Computed values

Task: estimate the one-shot HSE06 on r²SCAN+rVV10 orbitals and geometries result for an M-phase (P21/c) Hf0.5Zr0.5O2 (100) film with 6 layers of metal ions and vacuum on both sides (Hf and Zr in alternate planes, bare) (remark: not checked against measurements).
Answer: surface formation energy (mean of both faces) 1.72 J/m2 and total energy relative to the bulk m-phase (P21/c) 490.3 meV per cation

Task: estimate the LDA on r²SCAN+rVV10 geometries result for a Pca2_1 HfO2 (110) slab in vacuum (8 cation layers) (polar axis c, with 3 H2O taken up on each face per 36 Å² cell) (remark: the same calculation in r2SCAN+rVV10 missed its lab check).
Answer: surface formation energy (mean of both faces, relative to the crystal and free H2O at 0 K) -0.74 J/m2 and adsorption energy per H2O relative to the bare film (negative if favorable) -1.984 eV

Q: What does r²SCAN on r²SCAN+rVV10 geometries give for an isolated slab with 5 metal-atom layers built from bulk Fm-3m ZrO2 in the (111) orientation (in-plane lattice relaxed, with areas as cut, bare, held to its symmetry) (remark: not checked against measurements; keeps its phase only while its symmetry is held)?
A: The surface formation energy (mean of both faces) is 0.93 J/m2, the total energy relative to the bulk m-phase (P21/c) is 427.3 meV per cation and the absolute vacuum-level difference between the two surfaces is 0.00 eV.

Task: estimate the r²SCAN+rVV10//rev-vdW-DF2 result for a (111) slab of rhodium silicide (RhSi) (Pnma) (outer planes as cut: Si/Rh/Si2/Rh at depths of 0.0/0.2/0.3/0.4 Å, axes: 5.6 × 3.1 × 6.4 Å) (remark: not checked against measurements).
Answer: surface formation energy (at mid-range chemical potentials) 2.10 J/m2

Task: estimate the HSE06 on r²SCAN+rVV10 geometries result for a wurtzite AlN (10-10) slab model (space group P63mc, 5 cation layers, no substrate) (bare) (remark: not checked against measurements).
Answer: surface formation energy (mean of both faces) 2.35 J/m2, total energy minus that of bulk wurtzite (B4, P63mc) 451.9 meV per cation and absolute vacuum-level difference between the two surfaces 0.00 eV

Q: What does rev-vdW-DF2 give for a (100) slab of ruthenium aluminide (RuAl) (Pm-3m) (outer planes as cut: Al/Ru/Al/Ru at depths of 0.0/1.5/3.0/4.5 Å) (remark: not checked against measurements)?
A: The surface formation energy (at mid-range chemical potentials) is 1.74 J/m2, the surface formation energy (Al-poor limit) is 1.93 J/m2 and the surface formation energy (Al-rich limit) is 1.56 J/m2.

Task: estimate the r²SCAN+rVV10//rev-vdW-DF2 result for the (101) surface of CuAl2 (I4/mcm) (outer planes as cut: Cu/Al/Al/Cu at depths of 0.0/0.3/1.5/1.9 Å, axes: 6.0 × 6.0 × 4.9 Å) (remark: not checked against measurements; in this method the crystal is unstable against its neighbouring phases).
Answer: surface formation energy (at mid-range chemical potentials) 1.93 J/m2

Task: estimate the LDA on r²SCAN+rVV10 geometries result for a free-standing brookite TiO2 nanosheet with (001) faces and 5 cation layers (indexed on a 9.2 × 5.4 × 5.1 Å cell, bare) (remark: not checked against measurements).
Answer: surface formation energy (mean of both faces) 1.33 J/m2 and absolute vacuum-level difference between the two surfaces 0.00 eV

Task: estimate the RPBE on rescaled PBEsol geometries result for a (223) slab of cobalt disilicide (CoSi2) (fluorite structure, unreconstructed, terrace ending in a whole Si-Co-Si layer, vicinal to (111), lowest-energy edge termination in PBEsol at midway chemical potentials, whose least coordinated atom is Si with 5 neighbours, with 1 more Si atom per period than the crystal and its terraces would have) (remark: not checked against measurements).
Answer: surface formation energy (chemical potentials midway between the pure elements' limits) 1.54 J/m2

Task: estimate the PBEsol result for the (6 -1 1) face of nickel monoaluminide (NiAl) (Pm-3m) (unreconstructed, vicinal to Al-ended (100), second lowest-energy edge termination in PBEsol at midway chemical potentials, whose least coordinated atom is Al with 6 neighbours, stoichiometric) (remark: not checked against measurements).
Answer: surface formation energy (chemical potentials midway between the pure elements' limits) 2.25 J/m2

Task: estimate the optB88-vdW//rev-vdW-DF2 result for a (130) slab of scandium monosilicide (ScSi) (Cmcm) (outer planes as cut: Si/Si/Sc/Sc at depths of 0.0/1.3/1.7/2.1 Å, axes: 4.0 × 9.9 × 3.7 Å) (remark: not checked against measurements).
Answer: surface formation energy (at mid-range chemical potentials) 2.41 J/m2

Q: What does one-shot HSE06 on r²SCAN+rVV10 orbitals and geometries give for a substrate-free film with 6 layers of cations cut parallel to (001) from a theta-phase Al2O3 crystal (C2/m) (indexed on a 11.8 × 2.9 × 5.6 Å cell, 2×1 cell, with 1 H2O taken up on each face per 34 Å² cell) (remark: the same calculation in r2SCAN+rVV10 missed its lab check)?
A: The surface formation energy (mean of both faces, relative to the crystal and free H2O at 0 K) is 0.79 J/m2 and the adsorption energy per H2O relative to the bare film (negative if favorable) is -3.326 eV.

Q: What does rev-vdW-DF2 give for a (0001) slab of pentatitanium trisilicide (Ti5Si3) (P63/mcm) (outer planes as cut: Ti3Si3/Ti2/Ti3Si3/Ti2 at depths of 0.0/1.3/2.6/3.8 Å) (remark: not checked against measurements)?
A: The surface formation energy (at mid-range chemical potentials) is 2.13 J/m2, the surface formation energy (Si-poor limit) is 2.24 J/m2 and the surface formation energy (Si-rich limit) is 2.02 J/m2.

Q: What does r²SCAN+rVV10//rev-vdW-DF2 give for a (130) slab of zirconium disilicide (ZrSi2) (Cmcm) (outer planes as cut: Si/Zr/Si/Si at depths of 0.0/0.2/0.3/1.2 Å, axes: 3.7 × 14.8 × 3.7 Å) (remark: not checked against measurements)?
A: The surface formation energy is 1.78 J/m2.

Q: What does RPBE//rev-vdW-DF2 give for a (100) slab of iridium monosilicide (IrSi) (Pnma) (outer planes as cut: Si/Ir2/Si/Si at depths of 0.0/1.0/2.0/2.8 Å, axes: 5.6 × 3.3 × 6.3 Å) (remark: not checked against measurements)?
A: The surface formation energy is 2.28 J/m2.